- Th2N2Se [I4/mmm]: SevenNet-0+D3(BJ) (machine-learned potential) elastic stiffness constant C44 8.81 GPa, isotropic Poisson ratio (VRH) 0.363
- RuCoNiSi6 [I4mm]: PET-OMat-S (machine-learned potential) elastic stiffness constant C44 65.87 GPa, isotropic Poisson ratio (VRH) 0.362, longitudinal wave velocity of the polycrystalline aggregate 6.367 km/s, polycrystalline shear wave velocity 2.962 km/s, Debye temperature derived from elastic moduli 414.2 K
- PtNi3Al4 [R3]: PBEsol elastic stiffness constant C44 97.26 GPa
- 2H-copper aluminum dioxide: PET-MAD-S 1.6 (machine-learned potential) elastic stiffness constant C44 49.32 GPa, isotropic Poisson ratio (VRH) 0.278, longitudinal wave velocity of the polycrystalline aggregate 7.682 km/s, polycrystalline shear wave velocity 4.260 km/s, Debye temperature derived from elastic moduli 657.5 K
- ordered Sr0.5Ca0.5SnO3 [P4/mmm]: rigid-ion Morse (force field) elastic stiffness constant C44 83.08 GPa, isotropic Poisson ratio (VRH) 0.254, longitudinal wave velocity of the polycrystalline aggregate 6.953 km/s, polycrystalline shear wave velocity 3.994 km/s, Debye temperature derived from elastic moduli 558.8 K
- elemental rhodium [Fm-3m]: PBE elastic stiffness constant C44 187.9 GPa, isotropic Poisson ratio (VRH) 0.249, longitudinal wave velocity of the polycrystalline aggregate 6.183 km/s, polycrystalline shear wave velocity 3.576 km/s, Debye temperature derived from elastic moduli 489.8 K [expt.: C44 = 184 GPa (fcc, 300 K), Poisson's ratio = 0.26 (fcc, 298 K, annealed), longitudinal speed of sound = 6.194 km/s (298 K), transverse speed of sound = 3470 m/s, Debye temperature = 480 K (low-temperature value)]
- Ge2Al2Te5 [P-3m1]: LDA elastic stiffness constant C44 13.31 GPa, isotropic Poisson ratio (VRH) 0.286
- Y2In3N5 [I4/mmm]: PET-OMat-S (machine-learned potential) elastic stiffness constant C44 110.4 GPa, isotropic Poisson ratio (VRH) 0.235, longitudinal wave velocity of the polycrystalline aggregate 6.252 km/s, polycrystalline shear wave velocity 3.680 km/s, Debye temperature derived from elastic moduli 506.3 K
- scandium orthoarsenate [I-4]: SevenNet-l3i5 (machine-learned potential) elastic stiffness constant C44 12.71 GPa, isotropic Poisson ratio (VRH) 0.253, longitudinal wave velocity of the polycrystalline aggregate 4.129 km/s, polycrystalline shear wave velocity 2.376 km/s, Debye temperature derived from elastic moduli 271.3 K
- BiSbSeTe2 [R3m]: PET-OMat-S+D3(BJ) (machine-learned potential) elastic stiffness constant C44 31.27 GPa
- PbCdI4 [P3m1]: PET-OMat-S+D3(BJ) (machine-learned potential) elastic stiffness constant C44 5.76 GPa, isotropic Poisson ratio (VRH) 0.292
- ordered Al2.5Ga0.5N2As [P31m]: SevenNet-0 (machine-learned potential) elastic stiffness constant C44 37.05 GPa, isotropic Poisson ratio (VRH) 0.335, empirically predicted hardness H_V 5.373 GPa, longitudinal wave velocity of the polycrystalline aggregate 6.050 km/s, polycrystalline shear wave velocity 3.014 km/s, Debye temperature derived from elastic moduli 412.9 K
- SnCSi6 [P-42m]: MACE-MPA-0 (machine-learned potential) elastic stiffness constant C44 32.36 GPa, isotropic Poisson ratio (VRH) 0.342, empirically predicted hardness H_V 3.944 GPa, longitudinal wave velocity of the polycrystalline aggregate 5.733 km/s, polycrystalline shear wave velocity 2.809 km/s, Debye temperature derived from elastic moduli 353.5 K
- Mg3Hg3Se2Te4 [P3m1]: PET-MAD-S 1.6 (machine-learned potential) elastic stiffness constant C44 12.12 GPa, isotropic Poisson ratio (VRH) 0.351, longitudinal wave velocity of the polycrystalline aggregate 3.204 km/s, polycrystalline shear wave velocity 1.535 km/s, Debye temperature derived from elastic moduli 161.5 K
- Ta2MoOs [Fm-3m]: PBE elastic stiffness constant C44 113.5 GPa, isotropic Poisson ratio (VRH) 0.284, longitudinal wave velocity of the polycrystalline aggregate 5.213 km/s, polycrystalline shear wave velocity 2.865 km/s, Debye temperature derived from elastic moduli 374.1 K
- TiFe2Pd [P4mm]: MACE-MPA-0 (machine-learned potential) elastic stiffness constant C44 71.03 GPa, isotropic Poisson ratio (VRH) 0.348, longitudinal wave velocity of the polycrystalline aggregate 5.187 km/s, polycrystalline shear wave velocity 2.505 km/s, Debye temperature derived from elastic moduli 350.2 K